According to B1WC, Bi2WO6 (C2/m) has a computed minimum direct energy gap of 3.315 eV.

At the r2SCAN+D4 level, C12H12S4 (C2/m, No. 12) (P = 4.5 GPa) shows a V/N of 9.1 Å^3/atom.

According to PBEsol, PtNa2S2 (Immm, No. 71) (+0.8% uniaxial strain parallel to [010]) has a V/N of 19.8 Å^3/atom.

At the r²SCAN level, AlCo2Hf (P4/mmm, No. 123) shows a formation energy per atom of -0.50 eV atom⁻¹.